crystal; space group; system; method; remark; result
FeCo5Ga2; I4/mmm; -; r²SCAN; -; "maximum local magnetic moment 3.05 μB; saturation magnetization 1.38 T; magnitude of the spin polarization at the Fermi level 16 %; FM stabilisation energy against the most favourable competing order 22 meV per magnetic atom"
SiTeS; P21/c; (100) surface; r²SCAN; -; specific surface energy 0.03 J/m^2
hexagonal MnNi2Te3; #194; -; r²SCAN; -; atomic volume 20.7 Å^3/atom
tetragonal LiKTe(001); #129; -; r²SCAN; -; valence band maximum below the vacuum level 3.29 eV
Cu2NiTeO6; I212121; -; r2SCAN+U; -; formation energy from the elements -1.05 eV atom⁻¹
geikielite (TiMgO3); #148; -; r²SCAN; -; "shear elastic modulus 95 GPa; Young's modulus E 242 GPa"
DyCoGa5; P4/mmm; -; r²SCAN; 4f levels left out; calculated E_g 0.00 eV
CaMgF4; Cmc21; -; HSE06; -; calculated min. direct gap 9.10 eV